Q: What does LAK on r2SCAN geometries give for an O atom (bonded to 2 In, 1 Ga and 1 Zn; 3.28 Å from the defect) at an O vacancy holding one H (charge +1; as H on metal; the missing O was bonded to 2 In and 1 Ga; nearest metals In at 2.0 Å, Ga at 2.0 Å, In at 2.1 Å, Ga at 3.0 Å and In at 3.5 Å) in amorphous InGaZnO4 of low density (5.24 g/cm³) (remark: such values missed their lab check; a learned potential made the glass)?
A: The oxygen-17 quadrupolar coupling C_Q is -1.97 MHz.